First-principles data

- gas-phase ligand exchange Cu(hfac)(vtms) + BH3 → CuH(vtms) + BH2OC(CF3)(CHC(CF3)(O)), hfac: hexafluoroacetylacetonate, vtms: vinyltrimethylsilane, SiC5H12: ωB97X-D3(BJ) transition-state entropy at 298 K and 1 bar (relative to the separated reactants, singlet path, step 2 of 2) -163.3 J/(mol K), zero-point contribution to the transition-state enthalpy (relative to the separated reactants, singlet path, step 2 of 2) 15.2 kJ/mol
- the aqueous cleavage of the Si-N bond of Si(NH2)(OH)2-N(SiH3)2 (a cluster model of silicon nitride) by HF with HCl, 3 further explicit waters, etchant at 1 mol/L, its parts already together, associative path: r2SCAN-D4/SMD//B3LYP-D4 (remark: this method missed its lab check) Gibbs energy of the reactant complex relative to the separated reactants (25 °C) -28.3 kJ/mol, Gibbs energy of the first transition state relative to the separated reactants (Si-F forms, 25 °C) -9.0 kJ/mol, Gibbs energy of the first intermediate relative to the separated reactants (adduct, 25 °C) -40.5 kJ/mol, Gibbs energy of the second transition state relative to the separated reactants (H transfer, 25 °C) -22.1 kJ/mol, Gibbs energy of the second intermediate relative to the separated reactants (adduct, 25 °C) -50.0 kJ/mol, Gibbs energy of the third transition state relative to the separated reactants (Si-N breaks, 25 °C) -42.2 kJ/mol
- short-circuited Ru(0001)/HfO2(111)/Ru(0001) capacitor with a polar Pca2_1 film, 6 cation planes thick, hcp Ru strained to fit the film, abrupt single-domain model, polarization counted from cubic fluorite, with 1/2 O removed and 1/2 F added for each outermost cation at its top interface: TASK on r2SCAN+rVV10 geometries (remark: not checked against measurements) difference between the polarities in the two interfaces' mean electron barrier (polarized up minus down) 0.04 eV
- amorphous Ga-Zn oxide (Ga:Zn = 5:1), Ga atom (bonded to 4 O at 1.81 to 1.85 Å) (the highest in coupling of 3 such), defect-free, quenched sample 6: DFT-r2SCAN (remark: such values missed their lab check; a learned potential made the glass; the sign means little, as η is near 1) quadrupole coupling C_Q of ⁷¹Ga 14.0 MHz, field-gradient asymmetry η 0.95
- α-cristobalite SiO2(101) with 4.9 Q³ silanols/nm², N atom (in CH5GaN; bonded to 2 H and Ga; accepting an H bond from O) of the adsorbed product of the step O-GaMe2* + NH3 → O-GaMe(NH2)* + CH4 (earlier: GaMe3 binds at O-H and loses Me as CH4), adsorbate coverage of 0.61 per nm²: HSE06 ΔSCF on r2SCAN+rVV10 geometries (remark: not checked against measurements; the product may have lower forms) core-level N 1s binding-energy shift (relative to N bonded to 3 H in gaseous NH3) -1.03 eV
- α-Al2O3 (R-3c), C on Al's site next to Zn on Al's site, charge +1, C1 symmetry, local vibrational mode: the 2nd highest of 3: RPBE at r2SCAN's lattice (remark: its lab check passed, but had no case like this) harmonic wavenumber 1345 cm-1
- β-Si3N4(0001) surface with 6.0 NH2/nm² and 6.0 NH/nm², reaction CoCp(CO)2 → Co(C5H5)(CO)* + CO (neutral ligand's displacement), surface cell area 1.50 nm²: HSE06-D3(BJ)//r2SCAN+rVV10 (remark: not checked against measurements; a spin crossing wasn't calculated) overall barrier (largest rise from any state to a later one, desorption included) 1.27 eV
- wurtzite AlN (P63mc), Ca on Al's site next to a vacancy of N, net spin 0 μB at charge 0 and 1 μB at charge -1: DD-r2SCAN (remark: from an extrapolated curve; such barriers missed their lab check, and real ones can be far lower) classical capture barrier from the configuration-coordinate curves (electron capture at charge 0) 0.14 eV
- SiO2 on a 4H-SiC(11-20) substrate, C atom (bonded to 4 Si at 1.85 to 1.91 Å; 3.1 Å from the defect's centre; 6.8 Å into the 4H-SiC from the other interface) at Si on C's site (charge +1; spin moment 1 μB; 6.9 Å into the 4H-SiC from the interface) in a stack: HSE06 ΔSCF (remark: atoms' shifts narrowly missed their lab check; one small model of the interface; the mean of any spin-split line) core-level C 1s binding-energy shift (relative to the mean line inside the 4H-SiC without the defect) 0.58 eV
- Re (P63/mmc), free-standing 0.45 nm diameter [2-1-10] nanowire, 3 atoms/cell, 300 K, I ∥ wire axis: PBEsol + non-self-consistent spin-orbit coupling on rescaled r2SCAN geometries (remark: not checked against measurements; functionals differ widely on its moments) ballistic conductance 3.98 G₀, ballistic conductance per cross-sectional area 1.94 ×10¹⁵ S/m², ratio to the bulk's ballistic conductance per area 2.00, ratio to the bulk's conductivity (at the same constant relaxation time) 1.57
- amorphous Ga-Zn-O with Ga:Zn = 2:1, Zn atom (bonded to 4 O; 3.58 Å from the defect) at interstitial H (charge -1; as H on metal; nearest metals Zn at 1.6 Å, Ga at 1.9 Å, Ga at 2.9 Å, Ga at 2.9 Å and Ga at 3.0 Å): HSE06 on r2SCAN geometries (remark: such values missed their lab check; a learned potential made the glass; usually not the lowest form at this charge) quadrupole coupling C_Q of ⁶⁷Zn 32.8 MHz
- SiH3CH3(ads) → SiH2CH3(ads) + H(ads) on Si-terminated Mo3Si(110), N(CH3)2-precovered at 3.7 nm⁻², 1.35 nm² surface supercell: rev-vdW-DF2 (remark: this method missed its lab check on clean surfaces' barriers; the layer rearranges into a higher form than its reference, and a lower one may exist; the search may have missed a lower arrangement of the layer) activation barrier from the adsorbed reactant 0.43 eV, reverse activation barrier from the separately adsorbed products 0.42 eV, energy of the transition state relative to the gas-phase reactant -0.61 eV, energy of the transition state less that on the clean surface, both relative to the gas 0.51 eV
- interstitial O at the IrAl(110)/Ta-terminated WC-type TaN(0001) interface, lowest-energy site, one solute atom per 1.14 nm², 9:16 surface unit cell match, twist angle 5.9°, TaN strain -0.4% and -4.2%: DFT-r2SCAN (remark: an idealized interface, with no sites tried inside the TaN) shortest O-Al distance from the solute 1.73 Å, shortest O-Ta distance from the solute 1.98 Å, Bader charge of the O solute -1.47 e, Voronoi volume of the O solute 10.2 Å³
- amorphous mixed oxide of indium, gallium and zinc in the atomic proportions 5:1:6, In atom (bonded to 4 O; to 5 O without the defect; 2.41 Å from the defect) at an O vacancy holding one H (charge +1; as H on metal; the missing O was bonded to 3 In and 1 Zn; nearest metals Zn at 2.0 Å, In at 2.3 Å, In at 2.4 Å, In at 2.8 Å and In at 2.8 Å): HSE06 on r2SCAN geometries (remark: such values missed their lab check, which had only other elements; a learned potential made the glass) quadrupole coupling C_Q of ¹¹⁵In 295 MHz
- Ru(CH2CHCH2)2(cod) adsorbed on Ru(0001) precovered with 1.9 CH2CHCH2 per nm², 1.59 nm² cell, cod: 1,5-cyclooctadiene: rev-vdW-DF2 net Bader charge on the adsorbate -0.23 e, work function change on adsorption -0.55 eV, highest harmonic wavenumber of the adsorbate 3103 cm-1
- amorphous In-Zn-O with In:Zn = 2:1, O atom (bonded to 3 In and 1 Zn; 3.17 Å from the defect) at interstitial H (charge -1; as H on metal; nearest metals In at 1.9 Å, In at 1.9 Å, In at 2.5 Å, In at 3.1 Å and In at 3.4 Å): HSE06 on r2SCAN geometries (remark: such values missed their lab check; a learned potential made the glass; the structure isn't a minimum in HSE06; usually not the lowest form at this charge; includes a lasting rearrangement of the glass; the sign means little, as η is near 1) quadrupole coupling C_Q of ¹⁷O 3.42 MHz
- slab of Pca2_1 Hf0.5Zr0.5O2(111) in contact on both sides with the (111) surface of short-circuited rhodium electrodes, 6 cation planes thick, ordered alloy, fcc Rh strained to fit the film, abrupt single-domain model, polarization counted from cubic fluorite, with 1/2 H added for each outermost cation at its top interface, polarized toward the top interface: r2SCAN+rVV10 (remark: the same calculation in HSE06 missed its lab check) electron barrier (interface that the polarization points away from) 2.07 eV, electron barrier (interface that the polarization points toward) 2.17 eV, hole barrier (interface that the polarization points away from) 2.53 eV, hole barrier (interface that the polarization points toward) 2.43 eV
- ordered In0.5Al0.5P (P-4m2), Fe interstitial: r2SCAN with HSE06 band edges (remark: a lower state may be missing) lowest stable charge 0.00 e
- tetragonal SrTiO3 (I4/mcm), substitutional Co on the Ti site, charge +1, spin 1, about C1 symmetry, nucleus: O with 1 Ti at 1.88 Å, 1 Co at 1.99 Å and 3 Sr at 2.68 to 2.77 Å, 1.99 Å from the atom with the most spin: DD-PBE0 on HSE06 geometries (remark: a lower, rearranged state exists; some of the distortion may be the host's own) isotropic ¹⁷O hyperfine coupling a -3.37 MHz, axial ¹⁷O hyperfine coupling b (A∥ = a + 2b) 0.58 MHz, quadrupole coupling eQVzz/h of ¹⁷O -4.77 MHz, net spin on the atom (in its Voronoi cell) -0.020 electrons
- WC (P-6m2), He trapped at a vacancy of W: DFT-r2SCAN (remark: not checked against measurements) log10 of the vacancies per host atom needed to trap half of the He (100 °C) -52.9, log10 of the vacancies per host atom needed to trap half of the He (400 °C) -29.5, log10 of the vacancies per host atom needed to trap half of the He (800 °C) -18.6
- Ge(100)-p(2×2) (clean, buckled dimers), C atom (in C4H10Ga; bonded to 2 H, C and Ga; one of 2 alike) of reacted GaEt3 (split into C4H10Ga (on Ge) and C2H5 (on Ge)), adsorbate coverage of 0.78 per nm²: r2SCAN ΔSCF on r2SCAN+rVV10 geometries (remark: not checked against measurements; other products may be lower) core-level C 1s binding-energy shift (relative to C bonded to 2 H, C and Ga in gaseous GaEt3) -1.36 eV, initial-state part of the C 1s shift (relative to C bonded to 2 H, C and Ga in gaseous GaEt3) 0.59 eV, final-state (screening) part of the C 1s shift (relative to C bonded to 2 H, C and Ga in gaseous GaEt3) -1.95 eV
- AlAs, pair made of substitutional Si on the Al site and a vacancy on the Al sublattice, charge -2, Cs symmetry, atom: the defect's Si, with 4 As as neighbours: DFT-r2SCAN single-atom (Einstein) wavenumber (stiffest axis, with all other atoms held) 357 cm-1, single-atom (Einstein) wavenumber (middle axis, with all other atoms held) 324 cm-1, single-atom (Einstein) wavenumber (softest axis, with all other atoms held) 323 cm-1, single-atom (Einstein) wavenumber (stiffest axis, with all other atoms held, 64-site cell, one k-point) 355 cm-1
- the reaction RhF6* → RhF5* + F* on Si-terminated MnP-type RhSi(011) (axes b < a < c) precovered with 7.6 CH3 per nm², 1.58 nm² cell: harmonic transition-state theory on r2SCAN+rVV10//rev-vdW-DF2 (remark: the same calculation in rev-vdW-DF2 missed its lab check on clean surfaces' barriers; the layer rearranges into a higher form than its reference, and a lower one may exist; the search may have missed a lower arrangement of the layer; any barrier to entering the layer is left out; may be too fast, as any rise to the separated fragments isn't counted) log10 of the reaction probability per collision from the gas (300 °C, if the layer doesn't block it) 0.0
- InGaZnO4 (P2/m), pair made of substitutional Li on the Zn site and substitutional N on the O site, cation-ordered structure, O site coordinated by 2 Ga + 2 Zn, average distance 1.99 Å, total magnetic moment 1 μB for q = +3 and 2 μB for q = +2, metastable configuration for q = +2: DFT-r2SCAN (remark: one charge is never the lowest (negative U); such values missed their lab check) relaxation energy (charge +3, from the geometry of charge +2) 1.29 eV, Huang Rhys factor (charge +3, from the geometry of charge +2) 48, effective phonon energy (charge +3, along the +3/+2 configuration coordinate) 23 meV, effective phonon energy (charge +2, along the +3/+2 configuration coordinate) 23 meV